First-principles data

reactant complex (RC) for the ligand-exchange reaction WHCl₄ + BH₃ → WH₂Cl₃ + BH₂Cl in the gas phase, multiplicity: doublet by ωB97X-V => tungsten–boron interatomic distance for the additional bond joining the reactants 2.38 Å, Mayer bond order of the extra tungsten–boron bond connecting the two reactant fragments 0.50, hydrogen–boron interatomic distance for the additional bond joining the reactants 1.31 Å, Mayer bond order of the extra hydrogen–boron bond connecting the two reactant fragments 0.51, Hirshfeld group charge Q of the atoms originating from the first reactant 0.12 e, net spin population on the first reactant fragment 0.98